First-principles data

Task: estimate the r²SCANh result for W4S3Se5 (Pm) (+1.2% shear strain between [010] and [001]).
Answer: calculated band gap 1.4 eV

Q: What does PBE give for β-Pt2Si (+1.5% [1-100] uniaxial strain)?
A: The calculated band gap is 0.0 eV.